## a-InGaZnO$_{4}$ at a low density of 5.24 g/cm³, In atom (bonded to 6 O; 3.08 Å from the defect) at interstitial H (charge -1; as H on metal; nearest metals Zn at 1.6 Å, Zn at 1.7 Å, Ga at 2.7 Å, Zn at 3.1 Å and In at 3.1 Å)
LAK on r²SCAN geometries results
remark: such values missed their lab check, which had only other elements; a learned potential made the glass; usually not the lowest form at this charge
nuclear quadrupole interaction constant C_Q(¹¹⁵In): 101 MHz